4-atom Cu cluster adsorbed on H-passivated Ge(100)-2×1, one H bonded to every dimer atom, adsorbed without reacting with the surface
functional: HSE06+D3(BJ)//r2SCAN+rVV10
remark: the same calculation in r2SCAN+rVV10 missed its lab check; may include a change of the surface itself; an atom lies within the surface; rests on an intact structure that is metastable against reacting with the surface; the flat form isn't level
energy of the heaped or upright form less the flat-lying form: 0.15 eV

Co interstitial in carbon-doped oxide (SiCOH) with CH3:Si = 2:3, defect charge +2, energetically preferred site of each cell, arithmetic mean over cells
functional: r²SCAN
remark: the glass is a bond-switching model
QTAIM charge of Co: 1.41 e
net spin magnetization: 3 μB

the gas-phase abstraction SiH2(CH3)2 + OH → SiH2(CH2)(CH3) + H2O
functional: ωB97X-D3(BJ)
entropy of reaction at 298 K and 1 bar: 26.5 J/(mol K)
ΣZPE(products) − ΣZPE(reactants): -3.0 kJ/mol

pair of neutral Al and Hf atoms in vacuum, lowest electronic state found, classical scattering, repulsive part of the potential, vs. center-of-mass energy
functional: scalar-relativistic Hartree-Fock
remark: not checked against measurements
momentum-transfer cross section at 100 eV: 3.99 Å²
momentum-transfer cross section at 300 eV: 2.34 Å²
momentum-transfer cross section at 1000 eV: 1.18 Å²
momentum-transfer cross section at 3000 eV: 0.597 Å²